a parallel bilayer of MoS2 midway between AbA BcB and AbA CaC stacking, at -4% biaxial strain, sites lettered from the bottom, anions in capitals by optB86b-vdW (remark: not checked against measurements; sensitive to the choice of valence shells) -> energy measured from that of the AbA BcB registry 12.79 meV per unit cell, d_int (distance between the layers' facing atomic planes) 3.213 Å
stack of two identically oriented WSe2 monolayers with an interlayer registry halfway between AbA BcB and AbA CaC, under +1% biaxial strain, stacking listed bottom to top, anions in uppercase by optB86b-vdW (remark: not checked against measurements; sensitive to the choice of valence shells) -> energy measured from that of the AbA BcB registry 16.55 meV per unit cell, d_int (distance between the layers' facing atomic planes) 3.301 Å
stack of two identically oriented MoSe2 monolayers with an interlayer registry halfway between AbA BcB and AbA CaC, site order: bottom to top, uppercase = anion by rev-vdW-DF2 (remark: not checked against measurements; sensitive to the choice of valence shells) -> energy measured from that of the AbA BcB registry 17.40 meV per unit cell, d_int (distance between the layers' facing atomic planes) 3.276 Å
stack of two identically oriented WS2 monolayers with an interlayer registry halfway between AbA BcB and AbA CaC, under -4% biaxial strain, stacking listed bottom to top, anions in uppercase by LDA (remark: not checked against measurements) -> energy measured from that of the AbA BcB registry 14.52 meV per unit cell, d_int (distance between the layers' facing atomic planes) 3.142 Å
bilayer of H-MoSTe (Te-Mo-S from the bottom) on WSe2 in AbA AbA stacking, sites labeled bottom to top, uppercase for anions and lowercase for cations, strained to the same lattice parameter by optB86b-vdW (remark: not checked against measurements; sensitive to the choice of valence shells) -> energy measured from that of the AbA BcB registry 65.50 meV per unit cell, d_int (distance between the layers' facing atomic planes) 3.973 Å
bilayer of MoSSe (S-Mo-Se from the bottom) on WSe2 with its upper layer shifted 7/12 of the cell's long diagonal from AbA AbA stacking, sites lettered from the bottom, anions in capitals, strained to a common lattice, AbA BcB is at 1/3 by r²SCAN+rVV10 (remark: not checked against measurements) -> energy measured from that of the AbA BcB registry 14.20 meV per unit cell, d_int (distance between the layers' facing atomic planes) 3.235 Å, electrostatic potential step Δφ across the slab (vacuum above minus below) 655.4 mV